Computed values

According to rev-vdW-DF2, the band of the antisymmetric Si-H stretch of SiH2 bonded to Cl and Si (one mode per cell) at the reacting site after the step SiH2Cl2(g) → SiH2Cl* + Cl* (at an adatom and the nearest rest atom (bare Si and bare Si)) on clean Si(111)-2×2 with adatoms (slab model with a cell area of 1.5 nm²) (remark: the product may have lower forms) has an average length of the stretching bonds of 1.496 Å.
According to r²SCAN+rVV10, the band of the Si-F stretch of F bonded to Si (the higher in wavenumber of 2 such; one mode per cell) on α-quartz SiO2(0001) with 9.7 F per nm² (slab model with a cell area of 1.4 nm²) has an average length of the stretching bonds of 1.564 Å and a Cartesian interatomic force constant along the bond of 34.8 eV/Å².